crystal  system  method  remark  isotropic ¹⁷⁷Hf hyperfine coupling a [MHz]  axial ¹⁷⁷Hf hyperfine coupling b (A∥ = a + 2b) [MHz]
baddeleyite-type hafnium oxide  Hf-site Zr complexed with Hf-site Sc, charge 0, spin 1/2, about C1 symmetry, nucleus: Hf with 7 O at 2.04 to 2.23 Å, 2.23 Å from the atom with the most spin  r2SCAN on HSE06 geometries  the isotropic part lacks core polarization  -13.7  -0.58